Calculations on RuTiGe [P-62m, No. 189] with r²SCAN yield a volume per atom of 14.9 Å³ per atom.
With r²SCAN, we obtain for AgBi2Cu3O7 [P2/m] a volume per atom of 13.2 Å³ per atom.